Task: estimate the r2SCAN+rVV10 result for the band of the O-H stretch of OH bonded to two Hf (the higher in wavenumber of 2 such; one mode per cell) at the reacting site after the step O-HfCl3* + H2O → O-HfCl2(OH)* + HCl (earlier: HfCl4 binds at O-H and loses Cl as HCl) on a-HfO2 with 6.7 surface OH sites per nm² (supercell cross-section 1.2 nm²) (remark: not checked against measurements; one small patch, and a learned potential made the glass; the product may have lower forms).
Answer: infrared band strength per cell for out-of-plane polarisation 3.0 km/mol

Q: What does r2SCAN ΔSCF on r2SCAN+rVV10 geometries give for a Mo atom (in ClMoO2; bonded to 2 O and Cl, and to Si of the surface) of reacted MoO2Cl2 (split into ClMoO2 (on Si) and Cl (on Si)) on bare Si(111), with adatoms and rest atoms (2×2) (coverage 0.65 per nm²) (remark: not checked against measurements; the real surface's full reconstruction is left out; other products may be lower; less sure, as electrons probably drifted into a level that the hole pulls down; about the mean of a spin-split line; less sure for a transition metal in a compound)?
A: The Mo 3d5/2 XPS chemical shift vs. Mo bonded to 2 O and 2 Cl in MoO2Cl2 vapor is -5.75 eV and the final-state contribution to the Mo 3d5/2 core-level shift relative to Mo bonded to 2 O and 2 Cl in gas-phase MoO2Cl2 is -3.41 eV.

Task: estimate the r2SCAN+rVV10 on rev-vdW-DF2 geometries result for an ordered monolayer of the silanetriol C6H8O3Si (O-H* + R-Si(OH)3 → O-Si(OH)2R* + H2O, R = phenyl) on hydroxylated α-Al2O3(1-102) with 4.1 μ1-OH and 4.1 bridging OH per nm² (grafting density 4.11 molecules/nm², 2 per simulation cell) (remark: this kind of calculation missed its lab check; such changes were mostly too negative; the silanes aren't cross-linked; protons moved, so the layer isn't quite the equation's product).
Answer: ΔWF upon coating (vacuum-level offset, band bending not included) -0.13 eV

Q: What does rev-vdW-DF2 give for the band of the antisymmetric C-H stretch of CH3 bonded to O (4 modes per cell) at the reacting site after the step O-Hf(OMe)3* + H2S → O-Hf(OMe)2(SH)* + MeOH (earlier: Hf(OMe)4 monomer binds at O-H and loses OMe as MeOH) on hydroxylated α-cristobalite SiO2(101) (single silanols, 4.9 OH/nm²) (supercell cross-section 1.6 nm²) (remark: the product may have lower forms)?
A: The avg. bond length (stretching bonds) is 1.104 Å.

Q: What does LAK on r2SCAN geometries give for an O atom (bonded to 1 Ga and 3 Zn at 1.90 to 2.32 Å) in amorphous multicomponent oxide with In, Ga and Zn cations in a mole ratio of 2:1:1 (quenched structure 8, no defects) (remark: such values missed their lab check; a learned potential made the glass)?
A: The C_Q (e²qQ/h) of ¹⁷O is 2.11 MHz.

Q: What does r2SCAN on HSE06 geometries give for a nearest-neighbor Zn_Ga–Sn_Ga pair in IGZO (InGaZnO4) [P2/m, no. 10] (Ga and Zn ordered in rows, charge +1, spin 1/2, about C1 symmetry, nucleus: O with 1 Ga at 1.94 Å and 2 Zn at 2.06 to 2.11 Å, with the most spin) (remark: in a test radical the isotropic part was over 25% off the all-electron value)?
A: The ¹⁷O Fermi contact term is -71.8 MHz and the ¹⁷O anisotropic hfi parameter (A∥ − a)/2 is -84.1 MHz.

Q: What does PBEsol ΔSCF on r2SCAN+rVV10 geometries give for an S atom (in C2H5S; bonded to C, and to 2 Zr of the surface) of reacted EtSH (split into C2H5S (on Zr) and H (on O)) on clean (001) face of ZrO2 in the monoclinic phase (coverage 0.93 × 10¹⁴ cm⁻²) (remark: not checked against measurements; the surface is metastable, as it has a lower form; other products may be lower)?
A: The S 2p3/2 binding energy shift vs. S bound to H and C in gaseous EtSH is -1.96 eV.

Q: What does TASK give for substitutional nitrogen (N_O) near the interface in an amorphous SiO2-on-InGaZnO4 stack, both layers amorphous (1.1 Å from interface 2 on the amorphous InGaZnO4 side) (remark: one site in one model; the glass itself may hold the carrier; the defect moves or rebonds away from this site; includes a wider rearrangement of the stack; an unsure charge correction; the same calculation in HSE06 missed its lab check)?
A: The +5/+4 CTL referenced to the VBM of amorphous InGaZnO4 is 0.61 eV.

Task: estimate the r2SCAN with semicore states result for an O atom (bonded to 2 In and 2 Zn at 1.99 to 2.22 Å) in a-InZnO (In:Zn = 2:1) (quenched structure 4, no defects) (remark: such values missed their lab check; a learned potential made the glass).
Answer: C_Q (e²qQ/h) of ¹⁷O 2.08 MHz

Task: estimate the r2SCAN meta-GGA result for a Ga atom (bonded to 5 O; 3.54 Å from the defect) at an O vacancy (charge 0; the missing O was bonded to 3 Ga; nearest metals Ga at 1.6 Å, Ga at 1.7 Å, Ga at 2.3 Å, Ga at 2.9 Å and Ga at 3.1 Å) in amorphous In-Ga oxide (In:Ga = 1:2) (remark: such values missed their lab check; a learned potential made the glass).
Answer: ⁷¹Ga QCC (C_Q) 13.7 MHz and η (EFG) 0.12

Q: What does harmonic transition-state theory on RPBE//rev-vdW-DF2 give for Si3H8* + I* → SiH3SiH2SiH2* + HI* on Si-terminated tetragonal MoSi2(112) at a precoverage of 5.6 I/nm² (cell cross-section 1.24 nm^2) (remark: the surface itself rearranges; the layer rearranges into a higher form than its reference, and a lower one may exist; the barrier may be far too high, as the path may not begin at the reactant's lowest pose; the search may have missed a lower arrangement of the layer)?
A: The log10 of the forward reaction rate per site in s⁻¹ at unit coverages and 200 °C is -6.7, the log10 of the forward reaction rate per site in s⁻¹ at unit coverages and 300 °C is -3.4, the log10 of the forward reaction rate per site in s⁻¹ at unit coverages and 400 °C is -1.0 and the base-10 logarithm of the per-site reverse rate constant in s⁻¹ at 300 °C and unit coverages is 2.7.

Q: What does rev-vdW-DF2 give for the surface reaction RhH(PF3)4_ads → RhH(PF3)3_ads + PF3_ads on Rh(111) with a H precoverage of 7.6 × 10¹⁴ atoms/cm² (cell cross-section 1.57 nm^2)?
A: The breaking Rh-P bond distance at the TS is 2.66 Å, the TS imaginary mode frequency with a frozen slab (absolute value) is 54 cm⁻¹, the net charge on the adsorbate at the saddle point (Bader partitioning) is -0.40 e and the ΔZPE‡ (forward) is 0.00 eV.

Task: estimate the rev-vdW-DF2 result for adsorbed SiH4 → adsorbed SiH3 + adsorbed H on Co/Si-terminated CoSi(100) bearing 0.6 iPr-dad ligands per nm² (1.56 nm² cell, iPr-dad: 1,4-diisopropyl-1,4-diazabutadiene) (remark: this method missed its lab check on clean surfaces' barriers; an adsorbed state may be short-lived; the saddle has no imaginary mode on a rigid slab; the saddle is mainly another motion than the bond's breaking).
Answer: forward barrier E_a,fwd, referenced to the adsorbed reactant 0.11 eV

Q: What does rev-vdW-DF2 on r2SCAN+rVV10 geometries give for the reaction Ge-O + NH3 → Ge-NH2 + H-O of one molecule with one Ge-O bond in non-crystalline GeO2 (minimum from a search over such bonds) (remark: the same calculation in r2SCAN+rVV10 missed its lab check on reaction energies; a learned potential made the glass)?
A: The reaction energy relative to the gas-phase molecule and the pristine glass (negative = exothermic) is -0.78 eV.

Q: What does RPBE//rev-vdW-DF2 give for the reaction CH3OH* → CH3O* + H* on Mo(110) precovered with 4.5 N(CH3)2 per nm² (1.12 nm² cell) (remark: the layer rearranges into a higher form than its reference, and a lower one may exist)?
A: The transition-state energy relative to the separately adsorbed products is 1.74 eV.

Q: What does r2SCAN meta-GGA give for Ni diffusion by exchange with a vacancy in titanium nitride (TiN) [Fm-3m, no. 225] (Ti-substitutional, in a pair with V_Ti, rich limits at Δμ_i = 0 or zero vacancy formation energy, whichever is reached first, without other compounds) (remark: this method missed its lab check; diffusion in real samples may be far faster)?
A: The diffusion activation energy at the equilibrium vacancy concentration under Ti-rich conditions is 5.10 eV and the diffusion activation energy at the equilibrium vacancy concentration under N-rich conditions is 2.89 eV.